PET-OMat-S (machine-learned potential) run on Co5Pd3N2 (space group I4/mmm) (remark: doubtful: the cell and its end members may not have kept one structure) finished: alloy formation enthalpy from the Pm-3m parent compounds Co4N and Pd4N = -60.56 meV/atom